Calculations on monoclinic AgCuGaF₆ (space group No. 15) with r2SCAN meta-GGA yield an ω_max of 563 cm-1, a highest zone-center longitudinal optical phonon frequency of 563 cm-1, a mean vibrational frequency of 257 cm-1, a Debye temperature Θ_D based on the mean phonon frequency ⟨ω⟩ of 494 K, a largest phonon DOS gap of 13 cm-1 and a zero-point vibrational energy of 47.9 meV atom⁻¹.